First-principles data

Ba<sub>2</sub>MnS<sub>4</sub> (Pnma)
functional: r²SCAN+rVV10
Ba 5d partial density of states at the Fermi level per eV per Ba atom: 0.054
Mn 3d partial density of states at the Fermi level per eV per Mn atom: 0.58
S 3p partial density of states at the Fermi level per eV per S atom: 0.24

Rb<sub>5</sub>(HF<sub>2</sub>)F<sub>4</sub>·2H<sub>2</sub>O (Pccn)
functional: DFT (r2SCAN)
energy separation between the two highest valence bands: 0.00 eV

UO<sub>2</sub>Cl (Cmcm)
functional: r²SCAN+rVV10
electron effective mass parallel to the layers: 12 m_0
electron DOS mass m<sub>de</sub>: 15 m_0
300 K effective density of conduction-band states N<sub>C</sub>: 1.4e+21 per cm³
spacing of the two lowest conduction bands in the spin channel of the CBM: 0.17 eV
hole DOS effective mass: 27 m_0
effective valence band density of states (300 K): 3.6e+21 per cm³

LaNi<sub>2</sub>Zn<sub>5</sub> (Immm)
functional: DFT (r2SCAN)
La 5d partial density of states at the Fermi level per eV per La atom: 0.91
La 4f partial density of states at the Fermi level per eV per La atom: 0.11
Ni 3d partial density of states at the Fermi level per eV per Ni atom: 0.50
Zn 3d partial density of states at the Fermi level per eV per Zn atom: 0.009